Calculated properties

| Compound | Symmetry | Method | Bulk modulus [GPa] |
|---|---|---|---|
| RbLa2CuS4 | Cmcm, No. 63 | r2SCAN meta-GGA | 49 |
| V4O7F5 | P1, No. 1 | r2SCAN+U | 27 |
| Cu2ZnGeTeS3 | P1 | r2SCAN meta-GGA | 73 |
| Ni4TiGeO8 | F-43m, No. 216 | r2SCAN+U | 201 |
| Zr2As3Se | P4mm | r2SCAN meta-GGA | 116 |
| YPb2 | I4_1/amd, No. 141 | r2SCAN meta-GGA | 57 |
| TiICl2 | P-1, No. 2 | r2SCAN+U+rVV10 | 16 |
| Ti3W13 | R-3m, No. 166 | r2SCAN meta-GGA | 276 |